With rMS-RPBEl, we obtain for the (100) facet of Lu-Au-In compound Lu2Au2In [No. 127] (7.7 Å thick layer) (remark: doubtful) a near-Fermi-level density of states (DOS, window half-width ≈ 0.2 eV) of 0.647 states/eV per atom.

With HSE06, we obtain for the (10-10) facet of Zr-V compound ZrV2 [No. 194] (13.4 Å thick layer) a near-Fermi-level density of states (DOS, window half-width ≈ 0.2 eV) of 1.109 states/eV per atom.